Calculated properties

MS1 gives NbRu₃ in Pm3̄m (lattice parameters set to NbNi₃ values) a density of states within about 0.2 eV of the Fermi level of 0.813 states/eV per atom and a mean Fermi velocity of 6.419 10⁵ m/s. DFT-PBEsol gives CoPt3Al4 in R3 a volume of 14 Å³/atom. DFT (r2SCAN) predicts that NbCoNiAl in F4̄3m (at 4.5 GPa) has a volume of 13 Å³/atom. DFT-PBEsol predicts that RbCdBiF₆ in P312 has a mean electronic relative permittivity of 2.313, a long-wavelength refractive index (mean over directions) of 1.521 and a birefringence (extraordinary less ordinary index) of -0.125. DFT (r2SCAN) gives NiAs-type BaO in P6₃/mmc ((112̄0) in-plane biaxial strain of -3%, no out-of-plane cell relaxation) a lowest optical phonon at the zone centre (negative if imaginary) of 91.06 cm⁻¹. LDA (VWN) gives Fe3Ga in Immm a density of states within about 0.2 eV of the Fermi level of 0.826 states/eV per atom, a mean Fermi velocity of 2.791 10⁵ m/s, a spin polarisation near the Fermi level of -27.08 % and a largest spin moment on one atom of 2.270 μB. In the lab, Fe3Ga (Fm-3m) shows an ordered moment of 2.18 μB (for Fe, 298 K, site D). AFQMC gives NaBeAs in P6₃/mmc a cohesive energy of 3.030 eV/atom. MACE-MPA-0 (machine-learned potential) gives Pb₂MgSnTe₄ in R3̄m a shear modulus (Hill average) of 20.46 GPa, a Young's modulus (Hill average) of 52.35 GPa, an elastic constant C11 of 62.73 GPa, an elastic constant C12 of 23.99 GPa, an elastic constant C13 of 30.22 GPa and an elastic constant C33 of 61.89 GPa. HSE06+BSE predicts that Sc₆YGaO₁₂ in R3̄ has a binding energy of the lowest direct exciton of 0.813 eV, an energy of the lowest bright exciton of 5.422 eV and a refractive index at 589 nm with excitons of 2.133. r2SCAN+rVV10 gives Y₂HfZrSb₂ in Immm a density of states within about 0.4 eV of the Fermi level of 0.891 states/eV per atom and an energy of mixing from YZrSb and YHfSb in the I4/mmm structure of 0.290 meV/atom. DFT-PBEsol predicts that Hf2NbBi in P4/mmm (on the lattice of Hf2NbSb) has a lowest optical phonon at the zone centre (negative if imaginary) of 100.7 cm⁻¹. DFT-PBEsol predicts that KNaLiAsS4 in I-4 has a longitudinal speed of sound in a polycrystal of 4.193 km/s, a transverse speed of sound in a polycrystal of 2.253 km/s and an elastic Debye temperature of 262.1 K.